Simulation summary

Task: estimate the DFT (r2SCAN) result for a (10-1)-oriented surface of monoclinic strontium selenite (SrSeO3) (P21/m) (Se-terminated, with 2 O beneath).
Answer: energy of filled surface states above the top of the valence band 0.14 eV and isotropic part of the surface stress tensor (positive for tension) 0.1 N/m

Q: What does DFT (r2SCAN) give for a (100)-oriented surface of tetragonal Pt5InSi (P4/mmm) (Pt3Si-terminated, with Pt2In beneath)?
A: The vacuum work function is 5.36 eV.

Task: estimate the r2SCAN+rVV10 with HSE06 band edges result for Co on the In site (CoIn) in zinc-blende indium phosphide (F-43m) (remark: further charges may be stable).
Answer: (0/2+) CTL above the VBM 0.03 eV, (0/2+) CTL below the CBM 1.38 eV, (-/0) CTL above the VBM 0.19 eV and (-/0) CTL below the CBM 1.22 eV
When InP (F-43m) is measured, the defect level above the valence band is 0.32 eV (for Co, deep acceptor).

Q: What does r2SCAN+rVV10 give for a (001)-oriented surface of orthorhombic ordered InAs0.75P0.25 (Pmm2) (In-terminated, with 2 As beneath, from the bulk band edges)?
A: The ionisation energy is 4.95 eV.

Task: estimate the hybrid DFT (HSE06) result for interstitial Ru (Ru_i) in tetragonal PTO (remark: further charges may be stable).
Answer: (0/+) CTL above the VBM 1.75 eV and (0/+) CTL below the CBM 1.37 eV

Task: estimate the DFT (r2SCAN) result for an electron trapped by its own lattice distortion in 2H-barium nickelate (P63/mmc).
Answer: self-trapping energy E_ST 0.63 eV, energy level below the conduction band minimum 1.53 eV, strain energy of the distorted lattice 0.90 eV and hopping energy barrier E_hop 0.15 eV

Task: estimate the r2SCAN with HSE06 band edges result for S on the F site (SF) in tetragonal Mg2NF (I41/amd) (remark: further charges may be stable).
Answer: ZPL energy for electron capture by the 0 charge state 2.19 eV, lattice reorganization energy λ (e⁻ capture, initial q = 0) 0.84 eV, mean energy of the phonons coupled to electron capture by a center of charge 0 59 meV, HR factor S, lower limit (e⁻ capture, charge state 0) 14.1, classical activation energy for non-radiative electron capture by a centre of charge 0 0.55 eV and PL peak position for radiative electron capture by the 0 charge state 1.35 eV

Task: estimate the DFT (r2SCAN) result for a (111)-oriented surface of monoclinic BiAlS2 (C2/c) (terminated by 2 S, with Bi beneath).
Answer: outward displacement of the outermost S atoms relative to the slab centre 0.04 Å